r2SCAN+rVV10 predicts that a B2 SmRh(100)/orthorhombic PdS$_2$(001) junction (remark: this method failed a lab check: work of separation) has an interface separation energy of 2.01 J m-2.
r2SCAN+rVV10 predicts that a HfB2(0001)/BaNiO3(10-10) junction has a shortest distance across the interface of 1.97 Å and an interfacial dipole of 2.25 eV.